(0001) surface of wurtzite CoO bearing 5.7 bridging OH groups per square nanometre, representing cobalt native oxide, reaction Hf(NO3)4 → Hf(NO3)3* + NO3*, 1.40 nm² cell / HSE06-D3(BJ)//r²SCAN+rVV10 (remark: not checked against measurements) / reaction energy from the separated reactants to the adsorbed products -3.17 eV
bare Mo(110), reaction Mo(cht)(CO)3 → Mo(cht)(CO)2* + CO* (Mo(cht)(CO)3 = tricarbonyl(cycloheptatriene)molybdenum) at a full inhibitor layer of acetic acid (bound by AcOH → C2H3O* + O* + ½ H2; 3.9 per nm²), 1.54 nm² cell / rev-vdW-DF2//r²SCAN+rVV10 (remark: not checked against measurements; a structure isn't fully relaxed) / reaction energy from the separated reactants to the adsorbed products -0.38 eV
amorphous HfO2 surface with 6.7 F atoms per nm², reaction F* + HfCl4 → Cl* + HfFCl3, 1.19 nm² cell / optB88-vdW//r²SCAN+rVV10 (remark: not checked against measurements; one patch of a glass that a learned potential made; the slab has a lower form) / reaction energy from the separated reactants to the adsorbed products -1.56 eV / overall energy change of reaction from isolated reactants to isolated products 0.04 eV / desorption energy of the gaseous by-product 1.60 eV
amorphous WO3 with 4.1 OH per nm² (a model of tungsten's native oxide), carrying the product of O-H* + Ru(EtCp)(dmpd) → O-Ru(EtCp)* + Hdmpd, reaction Ru(EtCp)* + H2 → RuH* + EtCpH, 1.46 nm² cell / optB88-vdW//r²SCAN+rVV10 (remark: not checked against measurements; a structure isn't fully relaxed; one patch of a glass that a learned potential made; the precursor's own reaction is doubtful) / overall energy change of reaction from isolated reactants to isolated products 3.56 eV / desorption energy of the gaseous by-product 3.48 eV
amorphous MoO3 with 4.1 OH per nm² (a model of molybdenum's native oxide), carrying the product of Ru(dmbd)(CO)3 → Ru(dmbd)(CO)2* + CO, reaction Ru(dmbd)(CO)2* + H2 → Ru(dmbd)(CO)2(H2) (which leaves the surface), 1.46 nm² cell / rev-vdW-DF2//r²SCAN+rVV10 (remark: not checked against measurements; one patch of a glass that a learned potential made; the precursor's own reaction is doubtful) / overall energy change of reaction from isolated reactants to isolated products 1.24 eV
amorphous Al2O3 with 7.2×10¹⁴ OH/cm², reaction O-H* + MoCl5 → O-MoCl4* + HCl at a full inhibitor layer of FC6H4NH2 (bound by FC6H4NH2 + OH* → C6H5NF* + H2O; 3.6 per nm²), less one molecule per cell,, 1.11 nm² cell / optB88-vdW//r²SCAN+rVV10 (remark: not checked against measurements; one patch of a glass that a learned potential made; other bonds change too; the slab has a lower form) / reaction energy from the separated reactants to the adsorbed products -0.96 eV / overall energy change of reaction from isolated reactants to isolated products -0.95 eV
W(110) with a (2×1) overlayer of 0.5 ML O in threefold hollow sites, reaction MoO2Cl2 → MoO2Cl* + Cl* at a full inhibitor layer of aniline (bound by aniline → C6H6N* + ½ H2; 3.5 per nm²), less one molecule per cell,, 1.70 nm² cell / r²SCAN+rVV10 (remark: not checked against measurements) / reaction energy from the separated reactants to the adsorbed products -2.34 eV
bare (0001) face of ruthenium, reaction TiBr4 → TiBr4* (between the inhibitors) at a full inhibitor layer of butanethiol (bound by BuSH → C4H9S* + ½ H2; 5.7 per nm²), less one molecule per cell,, 1.57 nm² cell / rev-vdW-DF2//r²SCAN+rVV10 (remark: not checked against measurements; the inhibitors move aside, over an unknown barrier) / reaction energy from the separated reactants to the adsorbed products -1.38 eV